[rev-vdW-DF2] alpha-cristobalite SiO2 (101) surface carrying 4.9 × 10¹⁴ single silanols/cm², band of the antisymmetric C-H stretch of CH2 bonded to C and Si (mixed with the antisymmetric C-H stretch of CH2 bonded to two C; one mode per cell) at the reacting site after the step O-H* + Si(nPr)(OMe)3 → O-Si(nPr)(OMe)2* + MeOH, A_cell = 1.6 nm² (remark: such values missed their lab check in r2SCAN+rVV10; the product may have lower forms): harmonic frequency = 2954 1/cm
[PBEsol at r2SCAN's lattice] c-Si, Sn_Si–C_Si complex, charge 0, C3v symmetry, local vibrational mode: the 2nd highest of 2: harmonic mode frequency ω (64-site supercell, Brillouin zone sampled at one point) = 550 1/cm